Computed values

Task: estimate the r²SCAN result for Ni2ZnGa (Fm-3m, cubic).
Answer: magnetic moment 0.0 μ_B/atom

Task: estimate the r²SCAN+U result for the (01-12) Al4V2O9 surface (P-3c1, trigonal) (remark: with the H2O split).
Answer: adsorption energy for H2O bound to a cationic metal or metalloid centre -1.58 eV and relative energy of adsorption ΔEad(CO) − ΔEad(H2O) at a surface metal or metalloid ion 0.61 eV